Computed values

amorphous InGaZnO4 cooled from the melt at 270 K/ps, O atom (bonded to 3 In and 1 Zn; 3.63 Å from the defect) at an O vacancy holding two H (charge +2; as one H on metal and a hydroxyl; the missing O was bonded to 1 In, 1 Ga and 2 Zn; nearest metals Ga at 1.8 Å, Zn at 2.1 Å, In at 2.3 Å, Zn at 2.5 Å and Zn at 3.3 Å) / r2SCAN meta-GGA (remark: not checked against measurements; a learned potential made the glass; without the cell's charged background, about 0.2 eV higher per unit of positive charge; with the core hole its sign may differ) / initial-state ΔBE(O 1s) vs. the O mean in the defect-free film: 0.42 eV / initial-state oxygen 1s core-electron binding energy minus that of the same atom without the defect: 0.29 eV
amorphous SiO2 with 4.1 OH per nm², MoO2Cl2 adsorbed on a full inhibitor layer of methanesulfonic acid (bound by MeSO3H + OH* → CH3SO3* + H2O; 3.4 per nm²), 1.45 nm² cell, gas at 10 Pa / transition-state theory on rev-vdW-DF2//r2SCAN+rVV10 (remark: not checked against measurements; one patch of a glass that a learned potential made; the slab has a lower form; with estimated vibrations) / log10(θ) at adsorption-desorption equilibrium for the intact molecule, 400 °C, reactions ignored: -10.0
unsupported 6-cation-layer HfO2 (110) slab cleaved from the tetragonal P42/nmc phase, symmetry-restricted bare slab, Miller indices for a 3.6 × 3.6 × 5.2 Å cell / one-shot HSE06 on r2SCAN+rVV10 orbitals and geometries (remark: not checked against measurements) / relative energy of the parent bulk polymorph, referenced to bulk monoclinic P21/c: 155.5 meV per cation